Y-substituted wurtzite AlN (16.7% cation-site substitution), relaxed lattice parameters and positions (zero stress), one Al40Y8N48 SQS, no configurational averaging; r2SCAN+rVV10; longitudinal wave velocity along the c axis at constant electric displacement: 9.30 km s⁻¹
wurtzite AlN co-doped with Ca (4.17% of cation sites) and Ti (4.17% of cation sites), relaxed lattice parameters and positions (zero stress), one Al44Ca2Ti2N48 SQS, no configurational averaging; DFT (r2SCAN); longitudinal wave velocity along the c axis at constant electric displacement: 10.50 km s⁻¹
wurtzite GaN:Sc with 41.7% cation substitution and Sc columns running along the c axis, variable-cell relaxation to zero stress, Ga28Sc20N48 supercell; hybrid DFT (HSE06) (remark: not checked against measurements); longitudinal wave velocity along the c axis at constant electric displacement: 7.17 km s⁻¹
wurtzite Al0.75Sc0.25N doped with Ge (6.25% of cation sites), charge-compensated by cation vacancies (2.08% of cation sites), relaxed lattice parameters and positions (zero stress), one Al32Sc12Ge3N48 SQS, no configurational averaging; r2SCAN+rVV10; longitudinal wave velocity along the c axis at constant electric displacement: 9.01 km s⁻¹
wurtzite GaN co-doped with Mg (4.17% of cation sites) and Si (4.17% of cation sites), relaxed lattice parameters and positions (zero stress), one Ga44Mg2Si2N48 SQS, no configurational averaging; DFT-LDA (remark: not checked against measurements); longitudinal wave velocity along the c axis at constant electric displacement: 8.22 km s⁻¹
wurtzite Al0.67Sc0.33N with La on 16.7% of the cation sites, (0001) film at 0% biaxial strain, one quasi-random Al24Sc16La8N48 cell; DFT (PBEsol) (remark: not checked against measurements); longitudinal wave velocity along the c axis at constant electric displacement: 7.10 km s⁻¹
Sc-substituted wurtzite GaN (41.7% cation-site substitution), relaxed lattice parameters and positions (zero stress), one Ga28Sc20N48 SQS, no configurational averaging; DFT-LDA (remark: not checked against measurements); longitudinal wave velocity along the c axis at constant electric displacement: 6.77 km s⁻¹
wurtzite AlN with Mg on 16.7% of the cation sites and Zr on 16.7% of the cation sites, (0001) film at -3% biaxial strain, one quasi-random Al32Mg8Zr8N48 cell; DFT (r2SCAN) (remark: not checked against measurements); longitudinal wave velocity along the c axis at constant electric displacement: 9.31 km s⁻¹